The reaction O-H* + (O)2SiH(NMe2)* → (O)3SiH* + HNMe2 (later ligand exchange; following O-H* + SiH(NMe2)3 → O-SiH(NMe2)2* + HNMe2 and then O-H* + O-SiH(NMe2)2* → (O)2SiH(NMe2)* + HNMe2; the grafted Si is bonded to two O of the surface) on non-crystalline SiO2 with 4.1 surface OH per nm² (1.45 nm² cell) was studied in r²SCAN+rVV10 (remark: one patch of a glass that a learned potential made), where its Bader net atomic charge on the reacting O atom, transition state equals -1.58 e, its Bader net atomic charge on the reacting H atom, transition state equals 0.56 e, its Bader net atomic charge on the reacting Si atom, transition state equals 3.17 e and its Bader net atomic charge on the reacting N atom, transition state equals -1.44 e.